Q: What does r2SCAN+rVV10 give for RbLi2TaSe4 (Ama2)?
A: The E$_{form}$ is -1.22 eV/atom.

Q: What does r2SCAN+rVV10 give for In$_4$Br$_7$ (indium bromide) (No. 15)?
A: The effective hole mass along a direction tilted 29° from the normal to the b–c plane is 3.4 mₑ, the hole effective mass along [010] is 3.7 mₑ and the hole mass 7° off [10$\bar{1}$] is 5.0 mₑ.

Q: What does r2SCAN shifted to the HSE06 gap give for NaIrF6 (R-3)?
A: The zero-frequency electronic refractive index is 1.64, the clamped-ion dielectric permittivity ε(∞) is 2.68, the real part of the complex refractive index at 589 nm is 1.18, the long-wavelength Δn is 0.027, the birefringence at 589 nm is 0.918 and the optical absorption edge at 1 μm⁻¹ (direct transitions only) is 1.99 eV.

Task: estimate the r2SCAN result for PaU$_2$S$_6$ (protactinium uranium sulfide) (No. 71).
Answer: E$_{form}$ -1.88 eV/atom